| Formula | Space group | Case | Theory | Remark | Result |
|---|---|---|---|---|---|
| AgCu₂BiF₈ | I422, #97 | neutral Va_F, calculated in a cell of 24 atoms | r2SCAN+D3(BJ) | - | net spin magnetization integrated over the cell 3 μB; largest single-site spin moment (m_max) 0.736 μB |
| Al₂Se₅ | C2/m, #12 | neutral Va_Al, calculated in a cell of 42 atoms | r2SCAN+D3(BJ) | doubtful: the moment doesn't fit the electron count, so bands are partly filled on this k-mesh | net spin magnetization integrated over the cell 0.745 μB; largest single-site spin moment (m_max) 0.079 μB |
| SrCaAl₄O₈ | Imm2, #44 | N_O (site 1 of 3), substitution level 1/24 | GGA-PBEsol | - | net spin magnetization integrated over the cell 1 μB; largest single-site spin moment (m_max) 0.598 μB |
| InSiTe₃ | P3̄1m, #162 | W_In, substitution level 1/6 | TASK | - | net spin magnetization integrated over the cell 3 μB; largest single-site spin moment (m_max) 2.289 μB |
| SrFeO2Cl | C2/m | neutral Fe vacancy, 30-atom cell | r2SCAN+rVV10 | not the ground state | net spin magnetization integrated over the cell 22 μB; largest single-site spin moment (m_max) 3.819 μB |
| CuCrGeS₄ | C2/m, #12 | neutral Va_Ge, calculated in a cell of 28 atoms | HSE | doubtful | net spin magnetization integrated over the cell 0.500 μB; largest single-site spin moment (m_max) 2.884 μB |
| LuF₃ | Pm3̄m, #221 | neutral Cuᵢ, calculated in a cell of 32 atoms | PBEsol+U | - | net spin magnetization integrated over the cell 1 μB |
| KNa2SbCl6 | R3 | neutral Cl vacancy (4-fold site), 30-atom cell | GGA-PBEsol | - | net spin magnetization integrated over the cell 1 μB; largest single-site spin moment (m_max) 0.368 μB |
| HP2-SiS2 | P21/c | Re substituting for Si (site 3 of 3), 1 in 12 | r²SCAN | - | net spin magnetization integrated over the cell 1 μB; largest single-site spin moment (m_max) 0.531 μB |
| Ti₂V₂GaS₈ | Imm2, #44 | Sn_Ti, substitution level 1/4 | HSE | doubtful: the run may have ended in a false, metastable or unconverged electronic or spin state | net spin magnetization integrated over the cell 6 μB; largest single-site spin moment (m_max) 2.037 μB |
| La₂MoO₆ | P2₁/c, #14 | neutral Va_O (site 3 of 3), calculated in a cell of 36 atoms | r2SCAN+rVV10 | doubtful: a label or description may not fit the structure that was computed | net spin magnetization integrated over the cell 2 μB; largest single-site spin moment (m_max) 0.472 μB |
| Pb₇SSe₄Te₂ | Fmm2, #42 | In_Pb (site 3 of 7), substitution level 1/14 | LDA | doubtful | net spin magnetization integrated over the cell 0.331 μB; largest single-site spin moment (m_max) 0.127 μB |
| Ag2CO3 | P21/m | Ir substituting for Ag, 12.5% Ir | GGA-PBEsol | doubtful | net spin magnetization integrated over the cell 0.425 μB; largest single-site spin moment (m_max) 0.211 μB |
| FrSbO3 | P-1 | neutral Fr vacancy, 30-atom cell | optB86b-vdW | - | net spin magnetization integrated over the cell 1.002 μB; largest single-site spin moment (m_max) 0.453 μB |
| RbSnSe₂S | P1̄, #2 | P_Se (5-fold site), substitution level 1/12 | LDA | - | net spin magnetization integrated over the cell 1 μB; largest single-site spin moment (m_max) 0.631 μB |
| Ba2LaRuO6 | R-3 | C substituting for O, 1 in 18 | r²SCAN | not the ground state | net spin magnetization integrated over the cell 7 μB; largest single-site spin moment (m_max) 1.813 μB |